First-principles data

triclinic CuV2O6 (space group P-1, triclinic) by r2SCAN+U → thermal-conductivity-weighted median phonon mean free path Λ_50 at 300 K (Boltzmann transport, r2SCAN with Hubbard U) 5.8 nm, 4-phonon to total scattering rate ratio τ_4ph⁻¹/τ_tot⁻¹ for heat-carrying modes (phonon BTE, r2SCAN+U, 300 K) 17.1 %
orthorhombic BaGd2NiO5 (space group Immm, orthorhombic) by r2SCAN+U → thermal-conductivity-weighted median phonon mean free path Λ_50 at 300 K (Boltzmann transport, r2SCAN with Hubbard U) 8.3 nm, 4-phonon to total scattering rate ratio τ_4ph⁻¹/τ_tot⁻¹ for heat-carrying modes (phonon BTE, r2SCAN+U, 300 K) 14.0 %, r2SCAN+U lattice thermal conductivity at 300 K for a grain size of 50 nm, normalized to the bulk value 76 %
LiMnVO4 (space group Cmcm) by r2SCAN+U → thermal-conductivity-weighted median phonon mean free path Λ_50 at 300 K (Boltzmann transport, r2SCAN with Hubbard U) 21.4 nm, 4-phonon to total scattering rate ratio τ_4ph⁻¹/τ_tot⁻¹ for heat-carrying modes (phonon BTE, r2SCAN+U, 300 K) 6.3 %, r2SCAN+U lattice thermal conductivity at 300 K for a grain size of 50 nm, normalized to the bulk value 63.9 %
orthorhombic Cu3VO6 (space group Cmc21, orthorhombic) by r2SCAN+U → thermal-conductivity-weighted median phonon mean free path Λ_50 at 300 K (Boltzmann transport, r2SCAN with Hubbard U) 2.4 nm, 4-phonon to total scattering rate ratio τ_4ph⁻¹/τ_tot⁻¹ for heat-carrying modes (phonon BTE, r2SCAN+U, 300 K) 38.8 %
monoclinic Ti3V2O9 (space group C2/c, monoclinic) by r2SCAN+U → thermal-conductivity-weighted median phonon mean free path Λ_50 at 300 K (Boltzmann transport, r2SCAN with Hubbard U) 44.4 nm, 4-phonon to total scattering rate ratio τ_4ph⁻¹/τ_tot⁻¹ for heat-carrying modes (phonon BTE, r2SCAN+U, 300 K) 6.3 %, r2SCAN+U lattice thermal conductivity at 300 K for a grain size of 50 nm, normalized to the bulk value 60.3 %
Mn5O8 (space group C2/m) by r2SCAN+U → thermal-conductivity-weighted median phonon mean free path Λ_50 at 300 K (Boltzmann transport, r2SCAN with Hubbard U) 50.9 nm, 4-phonon to total scattering rate ratio τ_4ph⁻¹/τ_tot⁻¹ for heat-carrying modes (phonon BTE, r2SCAN+U, 300 K) 4.8 %
double perovskite Ba2NiWO6 by r2SCAN+U → thermal-conductivity-weighted median phonon mean free path Λ_50 at 300 K (Boltzmann transport, r2SCAN with Hubbard U) 26.8 nm, 4-phonon to total scattering rate ratio τ_4ph⁻¹/τ_tot⁻¹ for heat-carrying modes (phonon BTE, r2SCAN+U, 300 K) 6.6 %
cubic Mg3NiO4 (space group Pm-3m, cubic) by r2SCAN+U → thermal-conductivity-weighted median phonon mean free path Λ_50 at 300 K (Boltzmann transport, r2SCAN with Hubbard U) 198.6 nm, 4-phonon to total scattering rate ratio τ_4ph⁻¹/τ_tot⁻¹ for heat-carrying modes (phonon BTE, r2SCAN+U, 300 K) 6.0 %
tetragonal CuMg30MnO32 (space group P4/mmm, tetragonal) by r2SCAN+U → thermal-conductivity-weighted median phonon mean free path Λ_50 at 300 K (Boltzmann transport, r2SCAN with Hubbard U) 298.6 nm, 4-phonon to total scattering rate ratio τ_4ph⁻¹/τ_tot⁻¹ for heat-carrying modes (phonon BTE, r2SCAN+U, 300 K) 3.2 %
rhombohedral Al3CrO6 (space group R3, rhombohedral) by r2SCAN+U → thermal-conductivity-weighted median phonon mean free path Λ_50 at 300 K (Boltzmann transport, r2SCAN with Hubbard U) 69.2 nm, 4-phonon to total scattering rate ratio τ_4ph⁻¹/τ_tot⁻¹ for heat-carrying modes (phonon BTE, r2SCAN+U, 300 K) 2.3 %
rhombohedral ZnFe(CO3)2 (space group R-3, rhombohedral) by r2SCAN+U → thermal-conductivity-weighted median phonon mean free path Λ_50 at 300 K (Boltzmann transport, r2SCAN with Hubbard U) 14.5 nm, 4-phonon to total scattering rate ratio τ_4ph⁻¹/τ_tot⁻¹ for heat-carrying modes (phonon BTE, r2SCAN+U, 300 K) 7.5 %
Sr2Pb2CuFeO6 (space group Pnc2) by r2SCAN+U → thermal-conductivity-weighted median phonon mean free path Λ_50 at 300 K (Boltzmann transport, r2SCAN with Hubbard U) 14.0 nm, 4-phonon to total scattering rate ratio τ_4ph⁻¹/τ_tot⁻¹ for heat-carrying modes (phonon BTE, r2SCAN+U, 300 K) 12.3 %
orthorhombic Ni3O4 (space group Cmmm, orthorhombic) by r2SCAN+U → thermal-conductivity-weighted median phonon mean free path Λ_50 at 300 K (Boltzmann transport, r2SCAN with Hubbard U) 59.2 nm, proportion of heat-carrying phonon scattering due to four-phonon processes at T = 300 K in r2SCAN+U 3.48 %
CrVO4-type VPO4 (space group Cmcm, orthorhombic) by r2SCAN+U → thermal-conductivity-weighted median phonon mean free path Λ_50 at 300 K (Boltzmann transport, r2SCAN with Hubbard U) 45.6 nm, 4-phonon to total scattering rate ratio τ_4ph⁻¹/τ_tot⁻¹ for heat-carrying modes (phonon BTE, r2SCAN+U, 300 K) 3.5 %
trigonal MnAs2O6 (space group P-31m, trigonal) by r2SCAN+U → thermal-conductivity-weighted median phonon mean free path Λ_50 at 300 K (Boltzmann transport, r2SCAN with Hubbard U) 33.3 nm, 4-phonon to total scattering rate ratio τ_4ph⁻¹/τ_tot⁻¹ for heat-carrying modes (phonon BTE, r2SCAN+U, 300 K) 5.7 %
rhombohedral Na4Cu3FeO8 (space group R-3m, rhombohedral) by r2SCAN+U → thermal-conductivity-weighted median phonon mean free path Λ_50 at 300 K (Boltzmann transport, r2SCAN with Hubbard U) 29.0 nm, 4-phonon to total scattering rate ratio τ_4ph⁻¹/τ_tot⁻¹ for heat-carrying modes (phonon BTE, r2SCAN+U, 300 K) 5.3 %
monoclinic SrCuZnF7 (space group P21/c, monoclinic) by r2SCAN+U → thermal-conductivity-weighted median phonon mean free path Λ_50 at 300 K (Boltzmann transport, r2SCAN with Hubbard U) 10.1 nm, 4-phonon to total scattering rate ratio τ_4ph⁻¹/τ_tot⁻¹ for heat-carrying modes (phonon BTE, r2SCAN+U, 300 K) 10.4 %
monoclinic Sr3CuMnO6 (space group C2/c, monoclinic) by r2SCAN+U → thermal-conductivity-weighted median phonon mean free path Λ_50 at 300 K (Boltzmann transport, r2SCAN with Hubbard U) 40.0 nm, 4-phonon to total scattering rate ratio τ_4ph⁻¹/τ_tot⁻¹ for heat-carrying modes (phonon BTE, r2SCAN+U, 300 K) 3.6 %, r2SCAN+U lattice thermal conductivity at 300 K for a grain size of 50 nm, normalized to the bulk value 58 %
delafossite CuFeO2 (space group R-3m) by r2SCAN+U → thermal-conductivity-weighted median phonon mean free path Λ_50 at 300 K (Boltzmann transport, r2SCAN with Hubbard U) 73.9 nm, 4-phonon to total scattering rate ratio τ_4ph⁻¹/τ_tot⁻¹ for heat-carrying modes (phonon BTE, r2SCAN+U, 300 K) 21.0 %, r2SCAN+U lattice thermal conductivity at 300 K for a grain size of 50 nm, normalized to the bulk value 43.3 %
alpha-Cu3V2O8 by r2SCAN+U → thermal-conductivity-weighted median phonon mean free path Λ_50 at 300 K (Boltzmann transport, r2SCAN with Hubbard U) 6.7 nm, 4-phonon to total scattering rate ratio τ_4ph⁻¹/τ_tot⁻¹ for heat-carrying modes (phonon BTE, r2SCAN+U, 300 K) 23.0 %
tetragonal Cu6TiO8 (space group I422, tetragonal) by r2SCAN+U → thermal-conductivity-weighted median phonon mean free path Λ_50 at 300 K (Boltzmann transport, r2SCAN with Hubbard U) 39.6 nm, 4-phonon to total scattering rate ratio τ_4ph⁻¹/τ_tot⁻¹ for heat-carrying modes (phonon BTE, r2SCAN+U, 300 K) 5.1 %
rhombohedral CaVO2 (space group R-3m, rhombohedral) by r2SCAN+U → thermal-conductivity-weighted median phonon mean free path Λ_50 at 300 K (Boltzmann transport, r2SCAN with Hubbard U) 50.5 nm, proportion of heat-carrying phonon scattering due to four-phonon processes at T = 300 K in r2SCAN+U 5.33 %
GaMoO4 (space group I41md) by r2SCAN+U → thermal-conductivity-weighted median phonon mean free path Λ_50 at 300 K (Boltzmann transport, r2SCAN with Hubbard U) 40.0 nm, 4-phonon to total scattering rate ratio τ_4ph⁻¹/τ_tot⁻¹ for heat-carrying modes (phonon BTE, r2SCAN+U, 300 K) 3.9 %
NiTaO3 (space group P-1) by r2SCAN+U → thermal-conductivity-weighted median phonon mean free path Λ_50 at 300 K (Boltzmann transport, r2SCAN with Hubbard U) 68.3 nm, 4-phonon to total scattering rate ratio τ_4ph⁻¹/τ_tot⁻¹ for heat-carrying modes (phonon BTE, r2SCAN+U, 300 K) 4.6 %
spinel CoCr2O4 by r2SCAN+U → thermal-conductivity-weighted median phonon mean free path Λ_50 at 300 K (Boltzmann transport, r2SCAN with Hubbard U) 198.5 nm, 4-phonon to total scattering rate ratio τ_4ph⁻¹/τ_tot⁻¹ for heat-carrying modes (phonon BTE, r2SCAN+U, 300 K) 3.5 %, r2SCAN+U isotope effect P = κ_pure/κ_nat − 1 on the lattice thermal conductivity at 300 K 0.8 %
orthorhombic NiSeO4 (space group Cmcm, orthorhombic) by r2SCAN+U → thermal-conductivity-weighted median phonon mean free path Λ_50 at 300 K (Boltzmann transport, r2SCAN with Hubbard U) 38.4 nm, 4-phonon to total scattering rate ratio τ_4ph⁻¹/τ_tot⁻¹ for heat-carrying modes (phonon BTE, r2SCAN+U, 300 K) 4.0 %
tetragonal ZrWO4 (space group I41/amd, tetragonal) by r2SCAN+U → thermal-conductivity-weighted median phonon mean free path Λ_50 at 300 K (Boltzmann transport, r2SCAN with Hubbard U) 30.3 nm, 4-phonon to total scattering rate ratio τ_4ph⁻¹/τ_tot⁻¹ for heat-carrying modes (phonon BTE, r2SCAN+U, 300 K) 3.7 %
triclinic BiNiO3 (space group P-1, triclinic) by r2SCAN+U → thermal-conductivity-weighted median phonon mean free path Λ_50 at 300 K (Boltzmann transport, r2SCAN with Hubbard U) 42.8 nm, 4-phonon to total scattering rate ratio τ_4ph⁻¹/τ_tot⁻¹ for heat-carrying modes (phonon BTE, r2SCAN+U, 300 K) 6.4 %
cubic MgMo2O4 (space group Fd-3m, cubic) by r2SCAN+U → thermal-conductivity-weighted median phonon mean free path Λ_50 at 300 K (Boltzmann transport, r2SCAN with Hubbard U) 166.7 nm, 4-phonon to total scattering rate ratio τ_4ph⁻¹/τ_tot⁻¹ for heat-carrying modes (phonon BTE, r2SCAN+U, 300 K) 19.5 %, r2SCAN+U isotope effect P = κ_pure/κ_nat − 1 on the lattice thermal conductivity at 300 K 8.2 %
monoclinic ScV2O6 (space group Cm, monoclinic) by r2SCAN+U → thermal-conductivity-weighted median phonon mean free path Λ_50 at 300 K (Boltzmann transport, r2SCAN with Hubbard U) 7.1 nm, 4-phonon to total scattering rate ratio τ_4ph⁻¹/τ_tot⁻¹ for heat-carrying modes (phonon BTE, r2SCAN+U, 300 K) 12.0 %, r2SCAN+U isotope effect P = κ_pure/κ_nat − 1 on the lattice thermal conductivity at 300 K 0.17 %
monoclinic In2V2O7 (space group C2/m, monoclinic) by r2SCAN+U → thermal-conductivity-weighted median phonon mean free path Λ_50 at 300 K (Boltzmann transport, r2SCAN with Hubbard U) 27.4 nm, 4-phonon to total scattering rate ratio τ_4ph⁻¹/τ_tot⁻¹ for heat-carrying modes (phonon BTE, r2SCAN+U, 300 K) 7.0 %
orthorhombic Cu2NiO3 (space group Pmmn, orthorhombic) by r2SCAN+U → thermal-conductivity-weighted median phonon mean free path Λ_50 at 300 K (Boltzmann transport, r2SCAN with Hubbard U) 104.4 nm, 4-phonon to total scattering rate ratio τ_4ph⁻¹/τ_tot⁻¹ for heat-carrying modes (phonon BTE, r2SCAN+U, 300 K) 5.7 %